D03 Cu₃Sb by r2SCAN, for the best-conducting or the mean polarisation (remark: above a zero of ε1 at 0.76 eV that is too damped to count) -> energy of the first plasmon for the polarisation of highest conductivity or averaged over polarisations 13.60 eV
rhombohedral Au₂Sb₃Sn (R-3) by r2SCAN+rVV10, for the best-conducting or the mean polarisation -> energy of the first plasmon for the polarisation of highest conductivity or averaged over polarisations 15.27 eV
LiMg2Ga2 (P4/m), wavelength: 250, thickness: 10 by PBEsol, for the best-conducting or the mean polarisation (remark: above a zero of ε1 at 1.94 eV that is too damped to count) -> energy of the first plasmon for the polarisation of highest conductivity or averaged over polarisations 12.53 eV
tetragonal Al₂BaPt₂ (P4/nmm), wavelength: 633, thickness: 10 by PBEsol, for the best-conducting or the mean polarisation (remark: above a zero of ε1 at 6.02 eV that is too damped to count) -> energy of the first plasmon for the polarisation of highest conductivity or averaged over polarisations 11.85 eV